First-principles data

DFT-LDA predicts that Cl substituting for S (site 1 of 4) in SnMoS2Se2 [P1] (1 in 12) has a DOS within ~0.4 eV of E_F of 0.363 states/eV per atom. GGA-PBEsol predicts that Ru substituting for Pt in L10 NiPt (sublattice concentration 1/16) has a DOS within ~0.4 eV of E_F of 1.598 states/eV per atom, a spin polarization near E_F of -18.81 %, a total spin magnetic moment of the cell of 11.63 Bohr magnetons and a largest local spin magnetic moment μ_spin of 0.540 Bohr magnetons. PBEsol+U predicts that GdCoSi3 [No. 42] has a DOS within ~0.4 eV of E_F of 0.319 states/eV per atom, a spin polarization near E_F of 4.04 % and a largest local spin magnetic moment μ_spin of 6.889 Bohr magnetons. r²SCAN gives L12 TiCo3 [No. 221] (remark: doubtful) a DOS within ~0.4 eV of E_F of 0.747 states/eV per atom, a spin polarization near E_F of -89.71 % and a largest local spin magnetic moment μ_spin of 1.296 Bohr magnetons. optB88-vdW predicts that Co3Pd5Ni2 [No. 156] has a DOS within ~0.4 eV of E_F of 1.284 states/eV per atom, a spin polarization near E_F of -57.81 % and a largest local spin magnetic moment μ_spin of 1.922 Bohr magnetons. SOGGA predicts that Ge substituting for Si (site 4 of 6) in Si11C [No. 115] (sublattice concentration 1/44) has a DOS within ~0.4 eV of E_F of 0.077 states/eV per atom. HSE gives Sn substituting for Cu (site 2 of 3) in Sr4Cu3Ga [No. 25] (sublattice concentration 1/12) a DOS within ~0.4 eV of E_F of 0.536 states/eV per atom. r2SCAN+SOC predicts that Hf substituting for U in UReB4 [No. 65] (sublattice concentration 1/4) has a DOS within ~0.4 eV of E_F of 0.503 states/eV per atom. GGA-PBEsol gives Sb substituting for Sn in Ti2ZnSn [No. 123] (sublattice concentration 1/8) a DOS within ~0.4 eV of E_F of 0.779 states/eV per atom. r²SCAN predicts that Ag substituting for Ru in Nb6RuAu [No. 200] (sublattice concentration 1/4) has a DOS within ~0.4 eV of E_F of 0.876 states/eV per atom. r²SCAN gives WNi6Ga [No. 123] a DOS within ~0.4 eV of E_F of 0.720 states/eV per atom. HSE predicts that ZrTa3C4 [I4/mmm] has a DOS within ~0.4 eV of E_F of 0.250 states/eV per atom. N12 gives W substituting for Sc in ScCu2Al [No. 225] (sublattice concentration 1/8) a DOS within ~0.4 eV of E_F of 0.335 states/eV per atom. GGA-PBEsol predicts that Ca6ZnGa [No. 139] (remark: doubtful: it relaxed to a cell whose proportions differ from the given one's by over 8%) has a DOS within ~0.4 eV of E_F of 0.852 states/eV per atom. HSE gives Mg substituting for Zn in La2CoZnBi [P4/mmm] (1 in 6) (remark: doubtful: the cells may differ in a second way, such as a distortion that only some of them made, so their differences needn't come from the stated change) a DOS within ~0.4 eV of E_F of 0.287 states/eV per atom. AM05 predicts that neutral Au on the In site in Ca3AuIn3Ge2 [No. 157] (27-atom supercell) has a DOS within ~0.4 eV of E_F of 0.282 states/eV per atom. HSE predicts that LaRhGa [No. 129] has a DOS within ~0.4 eV of E_F of 0.569 states/eV per atom. GAM gives Ni4Cu3Al7 [No. 38] a DOS within ~0.4 eV of E_F of 0.273 states/eV per atom. vdW-DF2 predicts that a neutral S vacancy (site 1 of 5) in Mo3ReS5Se3 [No. 8] (24-atom supercell) (remark: doubtful: the cells may differ in a second way, such as a distortion that only some of them made, so their differences needn't come from the stated change) has a DOS within ~0.4 eV of E_F of 0.366 states/eV per atom. WC gives CaMgY2Au4 [No. 166] a DOS within ~0.4 eV of E_F of 0.560 states/eV per atom. HSE gives neutral Zr on the Ni site in ZrNiSi [No. 62] (24-atom supercell) a DOS within ~0.4 eV of E_F of 0.387 states/eV per atom. r²SCAN predicts that a neutral Be vacancy (12-fold site) in Be17Zr2 [No. 166] (38-atom supercell) has a DOS within ~0.4 eV of E_F of 0.181 states/eV per atom. r²SCAN predicts that Ni substituting for Zn (4-fold site) in CaZn3Al [No. 107] (sublattice concentration 1/15) has a DOS within ~0.4 eV of E_F of 0.419 states/eV per atom. GGA-PBEsol gives Bi substituting for Si (next to 1 Co, 7 Sc and 1 Si) in Sc2CoSi2 [No. 12] (Bi doping level: 12.5%) a DOS within ~0.4 eV of E_F of 0.673 states/eV per atom.